DFT results

Crystal & Theory & Remark & Result \\
\hline
N diffusion along the Σ17 (410)[001] symmetric tilt grain boundary in fcc Cu & RPBE & the same calculation in r2SCAN missed its lab check & Em(N_i) along [001] 0.48 eV; Em(N_i) along [1-40] 1.24 eV \\
lattice diffusion of N in fcc Ir & RPBE & the same calculation in r2SCAN missed its lab check & migration barrier of interstitial N 2.01 eV \\